Simulation summary

Task: estimate the r2SCAN with independent particles and HSE06's gap, where absorption reaches 1 per μm result for zincblende CuH (remark: by direct transitions alone, 1.86 eV above the indirect gap).
Answer: photon energy at which the absorption coefficient reaches 1 μm⁻¹ 3.31 eV

Q: What does an independent-particle absorption spectrum (r2SCAN+rVV10, shifted to HSE06's gap) give for K5Se3 (I4/m) (remark: by direct transitions alone, 2.01 eV above the indirect gap)?
A: The photon energy at which the absorption coefficient reaches 1 μm⁻¹ is 3.59 eV.

Q: What does r2SCAN+D4 with independent particles and HSE06's gap, where absorption reaches 1 per μm give for GeS (Cmcm) (remark: by direct transitions alone, 0.11 eV above the indirect gap)?
A: The photon energy at which the absorption coefficient reaches 1 μm⁻¹ is 0.71 eV.

Task: estimate the r2SCAN with independent particles and HSE06's gap, where absorption reaches 1 per μm result for Lu2ZnS4 (R-3m) (gap: HSE06, wavelength: 400, thickness: 500) (remark: 1.21 eV above the gap).
Answer: photon energy at which the absorption coefficient reaches 1 μm⁻¹ 3.32 eV

Q: What does r2SCAN+U with independent particles and HSE06's gap, where absorption reaches 1 per μm give for Fe5O6 (P2_1) (gap: HSE06, wavelength: 589, thickness: 30)?
A: The photon energy at which the absorption coefficient reaches 1 μm⁻¹ is 1.84 eV.

Task: estimate the r2SCAN with independent particles and G0W0's gap, where absorption reaches 1 per μm result for Ca4HfTi3Si4O20 (P-1) (gap: G0W0, wavelength: 266, thickness: 500) (remark: by direct transitions alone, 0.12 eV above the indirect gap).
Answer: photon energy at which the absorption coefficient reaches 1 μm⁻¹ 5.76 eV

Q: What does r2SCAN with independent particles and HSE06's gap, where absorption reaches 1 per μm give for K4Pr2Se2S5 (P2) (gap: HSE06, wavelength: 589, thickness: 500) (remark: by direct transitions alone, 0.24 eV above the indirect gap)?
A: The photon energy at which the absorption coefficient reaches 1 μm⁻¹ is 2.00 eV.

Task: estimate the r2SCAN with independent particles and HSE06's gap, where absorption reaches 1 per μm result for AlSb (gap: HSE06, wavelength: 775, thickness: 500) (remark: by direct transitions alone, 0.98 eV above the indirect gap).
Answer: photon energy at which the absorption coefficient reaches 1 μm⁻¹ 2.68 eV

Q: What does r2SCAN+U with independent particles and HSE06's gap, where absorption reaches 1 per μm give for MgFeScO4 (P4_122) (gap: HSE06, wavelength: 193, thickness: 500)?
A: The photon energy at which the absorption coefficient reaches 1 μm⁻¹ is 4.39 eV.

Task: estimate the r2SCAN with independent particles and HSE06's gap, where absorption reaches 1 per μm result for CuNbMo2Se6 (Cmc2_1) (gap: HSE06, wavelength: 248, thickness: 500) (remark: 0.32 eV above the gap).
Answer: photon energy at which the absorption coefficient reaches 1 μm⁻¹ 1.43 eV

Q: What does r2SCAN+U with independent particles and r2SCAN+U's gap, where absorption reaches 1 per μm give for Ba2CuO3 (Cmcm) (remark: by direct transitions alone, 0.09 eV above the indirect gap)?
A: The photon energy at which the absorption coefficient reaches 1 μm⁻¹ is 0.91 eV.

Q: What does r2SCAN+U with independent particles and r2SCAN+U's gap, where absorption reaches 1 per μm give for monoclinic V2O3 (remark: by direct transitions alone, 0.10 eV above the indirect gap)?
A: The photon energy at which the absorption coefficient reaches 1 μm⁻¹ is 0.87 eV.

Q: What does r2SCAN with independent particles and HSE06's gap, where absorption reaches 1 per μm give for 4H-GaN?
A: The photon energy at which the absorption coefficient reaches 1 μm⁻¹ is 3.12 eV.

Q: What does r2SCAN+D4 with independent particles and HSE06's gap, where absorption reaches 1 per μm give for ordered GeTe0.875Se0.125 (R3m) (remark: by direct transitions alone, 0.34 eV above the indirect gap)?
A: The photon energy at which the absorption coefficient reaches 1 μm⁻¹ is 0.97 eV.

Q: What does r2SCAN+U with independent particles and r2SCAN+U's gap, where absorption reaches 1 per μm give for Ti3O5 (Cc)?
A: The photon energy at which the absorption coefficient reaches 1 μm⁻¹ is 0.97 eV.

Task: estimate the r2SCAN with independent particles and HSE06's gap, where absorption reaches 1 per μm result for TiO2 (Pbcn).
Answer: photon energy at which the absorption coefficient reaches 1 μm⁻¹ 3.99 eV

Q: What does r2SCAN with independent particles and HSE06's gap, where absorption reaches 1 per μm give for Sb4B2O9 (P2_1) (gap: HSE06, wavelength: 589, thickness: 500) (remark: by direct transitions alone, 0.23 eV above the indirect gap)?
A: The photon energy at which the absorption coefficient reaches 1 μm⁻¹ is 4.79 eV.

Task: estimate the an independent-particle absorption spectrum (r2SCAN, shifted to HSE06's gap) result for Cd2HfO4 (Pnma) (remark: 0.83 eV above the gap).
Answer: photon energy at which the absorption coefficient reaches 1 μm⁻¹ 3.77 eV

Q: What does r2SCAN with independent particles and HSE06's gap, where absorption reaches 1 per μm give for La3ZnTiS7 (P6_3) (gap: HSE06, wavelength: 589, thickness: 30)?
A: The photon energy at which the absorption coefficient reaches 1 μm⁻¹ is 1.79 eV.

Task: estimate the r2SCAN+rVV10 with independent particles and HSE06's gap, where absorption reaches 1 per μm result for Pb4MgSeS4 (I4/m) (gap: HSE06, wavelength: 589, thickness: 500) (remark: by direct transitions alone, 0.12 eV above the indirect gap).
Answer: photon energy at which the absorption coefficient reaches 1 μm⁻¹ 1.69 eV

Q: What does r2SCAN with independent particles and HSE06's gap, where absorption reaches 1 per μm give for La2Ti2SiO9 (C2/m)?
A: The photon energy at which the absorption coefficient reaches 1 μm⁻¹ is 4.50 eV.

Task: estimate the r2SCAN+U with independent particles and r2SCAN+U's gap, where absorption reaches 1 per μm result for Na4CuO3 (Immm) (remark: by direct transitions alone, 0.69 eV above the indirect gap).
Answer: photon energy at which the absorption coefficient reaches 1 μm⁻¹ 1.50 eV

Task: estimate the r2SCAN with independent particles and HSE06's gap, where absorption reaches 1 per μm result for orthorhombic BiNbO4 (gap: HSE06, wavelength: 365, thickness: 500) (remark: by direct transitions alone, 0.20 eV above the indirect gap).
Answer: photon energy at which the absorption coefficient reaches 1 μm⁻¹ 4.62 eV

Q: What does r2SCAN+U with independent particles and HSE06's gap, where absorption reaches 1 per μm give for Ni3SiO6 (R3) (gap: HSE06, wavelength: 589, thickness: 500) (remark: by direct transitions alone, 0.05 eV above the indirect gap)?
A: The photon energy at which the absorption coefficient reaches 1 μm⁻¹ is 2.36 eV.

Task: estimate the an independent-particle absorption spectrum (r2SCAN, shifted to HSE06's gap) result for AlTa2O6 (P42/mnm) (remark: by direct transitions alone, 0.07 eV above the indirect gap).
Answer: photon energy at which the absorption coefficient reaches 1 μm⁻¹ 1.54 eV

Task: estimate the r2SCAN with independent particles and G0W0's gap, where absorption reaches 1 per μm result for DyWN3 (Pna2_1) (remark: by direct transitions alone, 0.20 eV above the indirect gap).
Answer: photon energy at which the absorption coefficient reaches 1 μm⁻¹ 2.15 eV

Q: What does an independent-particle absorption spectrum (r2SCAN, shifted to HSE06's gap) give for BaLu2O4 (Pnma) (remark: 0.67 eV above the gap)?
A: The photon energy at which the absorption coefficient reaches 1 μm⁻¹ is 5.36 eV.

Task: estimate the r2SCAN with independent particles and HSE06's gap, where absorption reaches 1 per μm result for orthorhombic InS (Pnnm) (remark: by direct transitions alone, 0.64 eV above the indirect gap).
Answer: photon energy at which the absorption coefficient reaches 1 μm⁻¹ 2.40 eV

Task: estimate the r2SCAN+U with independent particles and r2SCAN+U's gap, where absorption reaches 1 per μm result for Tm2CuFeO6 (P21/c).
Answer: photon energy at which the absorption coefficient reaches 1 μm⁻¹ 0.38 eV

Task: estimate the r2SCAN with independent particles and HSE06's gap, where absorption reaches 1 per μm result for YZr5O12 (P1) (remark: by direct transitions alone, 0.09 eV above the indirect gap).
Answer: photon energy at which the absorption coefficient reaches 1 μm⁻¹ 2.35 eV

Task: estimate the r2SCAN with independent particles and HSE06's gap, where absorption reaches 1 per μm result for Cs2HgCdF6 (Fm-3m) (gap: HSE06, wavelength: 589, thickness: 500) (remark: 1.73 eV above the gap).
Answer: photon energy at which the absorption coefficient reaches 1 μm⁻¹ 5.44 eV

Task: estimate the an independent-particle absorption spectrum (r2SCAN+rVV10, shifted to HSE06's gap) result for Ga8Sn3Te17 (P4).
Answer: photon energy at which the absorption coefficient reaches 1 μm⁻¹ 1.58 eV, independent-particle birefringence Δn in the long-wavelength limit 0.232, polarization-dependent absorption edge shift 0.20 eV, zero-frequency IPA refractive index n(0) 3.55, electronic contribution to the relative permittivity at the independent-particle level 12.63 and photovoltaic efficiency limit for an absorber thickness of 50 nm 19.3 %